compound & symmetry & method & average volume per atom [Å³ per atom] \\
\hline
Al$_4$Ga$_2$Ba & Cmmm, #65 & MACE-MPA-0 (machine-learned potential) & 21.8 \\
Sn$_4$S$_3$Se$_3$Te$_2$ & Pm, #6 & rev-vdW-DF2 & 26.4 \\
Sn$_2$RhCa & P2$_1$/m, #11 & r2SCAN+D3(BJ) & 21.7 \\
Mg$_4$CdO$_5$ & I$\bar{4}$, #82 & DFT-PBEsol & 12.7 \\